First-principles data

formula, case, functional, remark, segregation energy of the defect from the RhAl lattice interior (negative = trapped at the boundary) [eV]
diffusion of the Rh self-interstitial along the Σ3 (112)[1-10] symmetric tilt grain boundary in CsCl-type RhAl, -, DFT-PBEsol, not checked against measurements, -2.53
diffusion of the Rh vacancy along the coincidence interface of RhAl(110) with O-terminated α-quartz SiO2(0001), "domain-matched at 10:6 surface unit cells, 0° twist, SiO2 carrying strains of 0.9% and -1.1%", DFT (r2SCAN), "this method missed its lab check; an idealized interface; metastable, as the host can rebuild around the defect", -1.70